PtCu intermetallic (Pmmn) | DFT-PBEsol (remark: without LO-TO splitting) | highest-frequency Γ mode without LO–TO splitting: 220 1/cm
beryllium tin lead phosphide Be2SnPbP4 (I-4) | DFT-PBEsol | G_H: 47.28 GPa | modulus of elasticity (Hill average): 117.0 GPa | C11: 118.7 GPa | C12: 53.17 GPa | C13: 51.10 GPa | C33: 119.3 GPa
sodium lead iodide Na2PbI4 (Cmmm) | DFT-PBEsol | ΔH_f: -1.17 eV atom⁻¹
ScPdAg intermetallic (I4mm) | DFT-PBEsol | intrinsic resistivity at 300 K: 16.1 μΩ·cm
Ti2In intermetallic (P63/mmc) | DFT-PBEsol | cell volume per atom: 17.9 Å3/atom
Sr2PdCuN (P4/mmm) | HSE12 (remark: without LO-TO splitting) | highest-frequency Γ mode without LO–TO splitting: 613 1/cm
magnesium cadmium oxide MgCd3O4 (Pmmm) | MACE-MPA-0 (machine-learned potential) | ΔH_f: -1.52 eV atom⁻¹
Ni2AuSn2 intermetallic (P3m1), under 3 GPa pressure | BLYP | cell volume per atom: 18.4 Å3/atom
MnIn intermetallic (P6/mmm), uniaxially strained by +2% along [11-20], zero transverse strain | SevenNet-0 (machine-learned potential) | strain energy: 2.892 meV/atom | uniaxial stress σ (positive in tension): 2.307 GPa
LiScNiSi (F-43m), +2.4% biaxial strain in the (001) plane | DFT-r2SCAN | wavenumber of the lowest-lying optical phonon at the Brillouin zone centre (negative if imaginary): 191.7 1/cm
PtCd2 intermetallic (Fm-3m) | DFT-PBEsol | wavenumber of the lowest-lying optical phonon at the Brillouin zone centre (negative if imaginary): 126.0 1/cm
Pb1 Se1 Te1 Zn1 (P3m1) | DFT-r2SCAN | ΔH_f: -0.49 eV atom⁻¹